We ran PBEsol on Ag<sub>4</sub>AsF [R-3m, #166] and found that its density is 8.752 g/cm³, its mean distance to the nearest neighbour is 2.460 Å, its lattice constant a is 4.753 Å, its lattice constant c is 15.29 Å and its mean distance from the Ag site to its first shell of neighbours is 2.899 Å. When ZrTiS<sub>4</sub> [P2<sub>1</sub>/m, #11] is calculated with PBEsol, the density is 4.050 g/cm³, the mean distance to the nearest neighbour is 2.465 Å, the lattice constant a is 6.402 Å, the lattice constant b is 3.656 Å, the lattice constant c is 9.860 Å and the β of the conventional cell is 108.2 °. We ran PBEsol on Hf<sub>2</sub>CN [Imma, #74] and found that its density is 13.50 g/cm³, its mean distance to the nearest neighbour is 2.269 Å, its lattice constant a is 6.435 Å, its lattice constant b is 9.102 Å and its lattice constant c is 6.434 Å. When ZrWN<sub>2</sub> [R-3m, #166] is calculated with PBE, the density is 11.34 g/cm³, the mean distance to the nearest neighbour is 2.215 Å, the lattice constant a is 3.181 Å, the lattice constant c is 15.20 Å and the mean distance from the W site to its 6 nearest neighbours is 2.198 Å. Experimentally, HfSi (FeB type, Pnma) has a density of 10.27 g/cm³. When HfSi [Cmcm, #63] is calculated with PBE, the density is 9.678 g/cm³, the mean distance to the nearest neighbour is 2.718 Å, the lattice constant a is 3.893 Å, the lattice constant b is 4.813 Å, the lattice constant c is 7.567 Å and the shortest distance from Hf to another atom is 2.718 Å. When ZnGeN<sub>2</sub> [R-3m, #166] is calculated with PBE, the density is 6.987 g/cm³, the mean distance to the nearest neighbour is 2.102 Å, the lattice constant a is 2.991 Å and the mean distance from the Zn site to its 6 nearest neighbours is 2.245 Å. Experiment gives BaC2 (tetragonal, I4/mmm) a density of 3.895 g/cm³ (X-ray). When BaC<sub>2</sub> [P6/mmm, #191] is calculated with PBEsol, the density is 7.294 g/cm³, the mean distance to the nearest neighbour is 2.129 Å, the lattice constant a is 2.994 Å, the lattice constant c is 4.731 Å and the mean distance from the C site to its 3 nearest neighbours is 1.729 Å. We ran PBEsol on CaSrTi<sub>2</sub>O<sub>6</sub> [P4mm, #99] and found that its density is 4.550 g/cm³, its mean distance to the nearest neighbour is 2.033 Å, its lattice constant a is 3.860 Å, its lattice constant c is 7.823 Å and its mean distance from the Sr site to its 8 nearest neighbours is 2.692 Å. We ran r²SCAN on YBi<sub>2</sub> [Cmcm, #63] and found that its density is 9.427 g/cm³, its mean distance to the nearest neighbour is 3.242 Å, its lattice constant a is 4.484 Å, its lattice constant b is 17.32 Å, its lattice constant c is 4.597 Å and its mean distance from the Y site to its 12 nearest neighbours is 3.558 Å. As measured, BiNi (P63/mmc) has a = 4.078, c = 5.371 Å (NiAs type). We ran PBE on NiAs-type BiNi [P6<sub>3</sub>/mmc, #194] and found that its density is 11.17 g/cm³, its mean distance to the nearest neighbour is 2.688 Å, its lattice constant a is 4.181 Å, its lattice constant c is 5.256 Å and its mean distance from the Ni site to its 8 nearest neighbours is 2.718 Å. When Au<sub>2</sub>Ga<sub>2</sub>SeTe<sub>3</sub> [Fmm2, #42] is calculated with PBE, the density is 4.754 g/cm³, the mean distance to the nearest neighbour is 2.540 Å, the lattice constant a is 6.407 Å, the lattice constant b is 15.68 Å, the lattice constant c is 13.84 Å and the mean distance from the Au site to its 10 nearest neighbours is 3.827 Å. When Ga3B5N6P2 [P3m1] is calculated with r²SCAN+rVV10, the density is 3.179 g/cm³, the mean distance to the nearest neighbour is 1.730 Å, the lattice constant a is 2.996 Å, the lattice constant c is 27.50 Å and the mean distance from the Ga site to its 3 nearest neighbours is 1.730 Å. We ran r²SCAN on HfVO4 [R-3m] and found that its density is 8.355 g/cm³, its mean distance to the nearest neighbour is 2.071 Å, its lattice constant a is 3.474 Å, its lattice constant c is 16.74 Å and its mean distance from the V site to its 8 nearest neighbours is 2.078 Å. We ran PBE on MnPd [C2/m] (remark: not the ground state) and found that its density is 8.775 g/cm³, its mean distance to the nearest neighbour is 2.664 Å, its lattice constant a is 9.559 Å, its lattice constant b is 2.950 Å, its lattice constant c is 4.517 Å and its β of the conventional cell is 106.4 °. We ran PBEsol on MnAl<sub>3</sub>N [P4/mmm, #123] and found that its density is 3.928 g/cm³, its mean distance to the nearest neighbour is 2.137 Å, its lattice constant a is 3.896 Å, its lattice constant c is 4.173 Å and its mean distance from the Al site to its first shell of neighbours is 2.603 Å. We ran PBE on HgGaS<sub>2</sub>Cl [P2/m, #10] and found that its density is 4.913 g/cm³, its mean distance to the nearest neighbour is 2.526 Å, its lattice constant b is 3.549 Å and its mean distance from the Hg site to its 6 nearest neighbours is 2.841 Å.